Simulation summary

Calculations on WTaSi4 in Cmmm with PBE yield a theoretical band gap of 0.00 eV.
With PBE, we obtain for TaNbO5 (010) in P21/m (slab thickness = 7.7 Å) a theoretical band gap of 2.43 eV.
With PBEsol, we obtain for perovskite CaRuO3 (100) (slab thickness = 11.1 Å) a workfunction of 4.60 eV.
With LDA, we obtain for neutral H(i) in HfTiS2Se2 in P-3m1 (relative to the pure elements, supercell of 24 atoms) (remark: doubtful: it includes the strain energy of another functional's geometry) a defect formation energy of -0.10 eV.
Calculations on Al(Ge) (next to 3 Pd and 6 Ti) in TiPdGe in P31m (site fraction 1/9) with PET-OMat-S (machine-learned potential) yield a substitution energy of 0.48 eV.
Calculations on a neutral K vacancy (next to 8 K) in cubic K3Sb in Fm-3m (32-atom cell) with PBEsol yield a mean radial shift ⟨Δr⟩ of the defect's first neighbours (negative if inward) of -0.268 angstrom and a maximum change in position of a host atom of 0.268 angstrom.
Calculations on W2MoGe2Si4 (100) in Fmm2 (slab thickness = 4.6 Å) with r²SCAN yield an electronic density of states near the Fermi level (within about 0.2 eV) of 0.559 states/eV per atom.
Calculations on B1 YN with PBE yield a theoretical band gap of 0.21 eV. In experiments on YN (Fm-3m), the band gap is 1.5 eV.